## orthorhombic ScSbTe3 (Pnma), yttrium atom occupying a scandium lattice site (YSc), 25% Y-doped
r2SCAN results
lattice parameter a: 10.76 angstrom
b-axis lattice constant: 4.255 angstrom
unit-cell edge length c: 15.05 angstrom
mean dopant–neighbour distance over the 6 closest atoms: 3.070 angstrom
relative change in mean atomic volume: 2.261 %

## Ti2Co3Al3 (P4mm), Pb substituting for Al (12-fold site), 1 in 12
r2SCAN results
lattice parameter a: 3.798 angstrom
unit-cell edge length c: 7.464 angstrom
mean dopant–neighbour distance over the 12 closest atoms: 2.846 angstrom
relative change in mean atomic volume: 2.489 %

## kesterite-type CZTSe, lithium atom occupying a copper lattice site (LiCu) (site 1 of 2), 1/8 substitution
r2SCAN results
lattice parameter a: 5.718 angstrom
unit-cell edge length c: 11.38 angstrom
mean dopant–neighbour distance over the 4 closest atoms: 2.490 angstrom
relative change in mean atomic volume: 0.652 %

## tetragonal CaLa (P4/nmm)
r2SCAN results
lattice parameter a: 3.806 angstrom
unit-cell edge length c: 11.16 angstrom
ρ: 3.679 g/cm^3
average nearest-neighbor distance ⟨dNN⟩: 3.736 angstrom
separation of the closest pair of atoms: 3.666 angstrom

## rhombohedral Mg2Zn5O7 (R-3m), aluminum atom occupying a zinc lattice site (AlZn) (site 2 of 3), 20% Al-doped
r2SCAN results
lattice parameter a: 2.956 angstrom
unit-cell edge length c: 57.72 angstrom
mean dopant–neighbour distance over the 6 closest atoms: 1.990 angstrom
relative change in mean atomic volume: 8.031 %

## cubic SiC2N4 (Pn-3m), beryllium atom occupying a silicon lattice site (BeSi), 1/8 substitution
PBEsol results
lattice parameter a: 6.658 angstrom
mean dopant–neighbour distance over the 4 closest atoms: 1.663 angstrom
relative change in mean atomic volume: -0.492 %

## Mg4Au2Sn (R-3m)
r2SCAN results
lattice parameter a: 4.637 angstrom
unit-cell edge length c: 23.52 angstrom

## cubic BaFeO3 (Pm-3m), Ga substituting for Fe, 1 in 7
r2SCAN results
lattice parameter a: 3.954 angstrom
mean dopant–neighbour distance over the 6 closest atoms: 2.044 angstrom
relative change in mean atomic volume: 1.095 %

## trigonal K2BaTa3O9 (P-3m1), zirconium atom occupying a tantalum lattice site (ZrTa) (site 2 of 2), 1/6 substitution
r2SCAN results
lattice parameter a: 5.725 angstrom
unit-cell edge length c: 7.016 angstrom
mean dopant–neighbour distance over the 6 closest atoms: 2.101 angstrom
relative change in mean atomic volume: 1.724 %

## beta-vanadium pentoxide (P21/m), iridium atom occupying a vanadium lattice site (Ir_V) (4-fold site), 1/8 substitution
r²SCAN+D3(BJ) results
lattice parameter a: 6.269 angstrom
b-axis lattice constant: 3.610 angstrom
unit-cell edge length c: 7.048 angstrom
mean dopant–neighbour distance over the 4 closest atoms: 1.895 angstrom
relative change in mean atomic volume: 1.573 %

## monoclinic In7GaAs6Sb2 (Pm), tin atom occupying an indium lattice site (SnIn) (site 6 of 7), 1/14 substitution
r2SCAN results
lattice parameter a: 10.66 angstrom
b-axis lattice constant: 4.408 angstrom
unit-cell edge length c: 10.67 angstrom
mean dopant–neighbour distance over the 4 closest atoms: 2.692 angstrom
relative change in mean atomic volume: 0.767 %

## K2NiF4-type dicalcium silicate, copper atom occupying a calcium lattice site (CuCa), 1/10 substitution
r2SCAN results
lattice parameter a: 3.542 angstrom
unit-cell edge length c: 11.71 angstrom
mean dopant–neighbour distance over the 9 closest atoms: 2.461 angstrom
relative change in mean atomic volume: -0.768 %

## ZnSeO3 (Pnma), Ga substituting for Zn, 1 in 8
r2SCAN results
lattice parameter a: 5.948 angstrom
b-axis lattice constant: 7.690 angstrom
unit-cell edge length c: 5.066 angstrom
relative change in mean atomic volume: 1.129 %

## monoclinic CsInBr2 (C2/c)
r2SCAN results
lattice parameter a: 10.51 angstrom
b-axis lattice constant: 9.575 angstrom
unit-cell edge length c: 8.155 angstrom
ρ: 3.987 g/cm^3
average nearest-neighbor distance ⟨dNN⟩: 3.104 angstrom
β (conventional cell): 124.1 °

## tetragonal MnPdP (P4/nmm)
r2SCAN results
lattice parameter a: 3.674 angstrom
unit-cell edge length c: 5.919 angstrom
ρ: 7.994 g/cm^3
average nearest-neighbor distance ⟨dNN⟩: 2.301 angstrom
separation of the closest pair of atoms: 2.290 angstrom

## orthorhombic Pb3SnSe4 (Pmn21), germanium atom occupying a lead lattice site (GePb) (site 1 of 2), 1/12 substitution
r2SCAN results
lattice parameter a: 12.32 angstrom
b-axis lattice constant: 6.159 angstrom
unit-cell edge length c: 6.162 angstrom
mean dopant–neighbour distance over the 6 closest atoms: 3.033 angstrom
relative change in mean atomic volume: -0.661 %